When Cu2MnZn6 in C2/m, #12 is calculated with r2SCAN meta-GGA, the dNN(Zn–Zn) is 2.53 Å, the nearest-neighbour bond length d(Cu–Zn) is 2.62 Å and the nearest-neighbour bond length d(Mn–Zn) is 2.65 Å.
When Ba2CaMg16 in R3m, #160 is calculated with r2SCAN meta-GGA, the dNN(Mg–Mg) is 3.06 Å, the nearest-neighbour bond length d(Ca–Mg) is 3.20 Å and the nearest-neighbour bond length d(Ba–Mg) is 3.57 Å.
When Ag9Ga2In in P4/mmm, #123 is calculated with r2SCAN meta-GGA, the dNN(Ag–Ag) is 2.88 Å, the nearest-neighbour bond length d(Ag–Ga) is 2.88 Å and the nearest-neighbour bond length d(Ag–In) is 2.90 Å.
When AlBaLaSe4 in P21/m, #11 is calculated with r²SCAN+rVV10, the nearest-neighbour bond length d(Al–Se) is 2.35 Å, the nearest-neighbour bond length d(La–Se) is 3.02 Å and the nearest-neighbour bond length d(Ba–Se) is 3.20 Å.
When BaIn4Zn in Cmcm, #63 is calculated with r2SCAN meta-GGA, the nearest-neighbour bond length d(Zn–In) is 2.80 Å, the dNN(In–In) is 2.97 Å and the nearest-neighbour bond length d(Ba–In) is 3.45 Å.
When In4RuSc5 in P4/mmm, #123 is calculated with r2SCAN meta-GGA, the nearest-neighbour bond length d(Sc–Ru) is 2.76 Å and the nearest-neighbour bond length d(Sc–In) is 3.10 Å.
We ran r2SCAN meta-GGA on Sr2Pt4In3 in Cmce and found that its nearest-neighbour bond length d(Pt–In) is 2.72 Å and its nearest-neighbour bond length d(Sr–Pt) is 3.05 Å.
When FeO8Pa2Pb in I-4, #82 is calculated with r2SCAN meta-GGA, the nearest-neighbour bond length d(Fe–O) is 1.94 Å, the nearest-neighbour bond length d(Pa–O) is 2.18 Å and the nearest-neighbour bond length d(Pb–O) is 2.24 Å.
When La4CoMn3O12 in P-1 is calculated with r²SCAN+U, the nearest-neighbour bond length d(Mn–O) is 1.92 Å, the nearest-neighbour bond length d(Co–O) is 2.06 Å and the nearest-neighbour bond length d(La–O) is 2.41 Å.
When Bi2GaNiO6 in R3, #146 is calculated with r²SCAN+U, the nearest-neighbour bond length d(Ga–O) is 1.93 Å, the nearest-neighbour bond length d(Ni–O) is 2.05 Å and the nearest-neighbour bond length d(Bi–O) is 2.26 Å.
When Ba2LiSi3 in Fddd, #70 is calculated with r2SCAN meta-GGA, the dNN(Si–Si) is 2.39 Å, the nearest-neighbour bond length d(Li–Si) is 2.66 Å and the nearest-neighbour bond length d(Ba–Si) is 3.36 Å.
When Ti5IrGa2 in I4/mmm is calculated with r2SCAN meta-GGA, the nearest-neighbour bond length d(Ti–Ir) is 2.70 Å, the dNN(Ti–Ti) is 2.70 Å and the nearest-neighbour bond length d(Ti–Ga) is 2.72 Å.
We ran r2SCAN meta-GGA on Zr2Ti3Si4 in P21/c and found that its dNN(Si–Si) is 2.41 Å, its nearest-neighbour bond length d(Ti–Si) is 2.51 Å and its nearest-neighbour bond length d(Zr–Si) is 2.72 Å.
When Co5IrMn6 in Immm, #71 is calculated with r2SCAN meta-GGA, the nearest-neighbour bond length d(Mn–Co) is 2.45 Å and the nearest-neighbour bond length d(Mn–Ir) is 2.53 Å.
We ran r²SCAN+rVV10 on CsRbHgCl4 in P21/m and found that its nearest-neighbour bond length d(Hg–Cl) is 2.44 Å, its nearest-neighbour bond length d(Rb–Cl) is 3.27 Å and its nearest-neighbour bond length d(Cs–Cl) is 3.38 Å.
We ran r2SCAN meta-GGA on TaRu7 in P-6m2 and found that its dNN(Ru–Ru) is 2.65 Å and its nearest-neighbour bond length d(Ta–Ru) is 2.71 Å.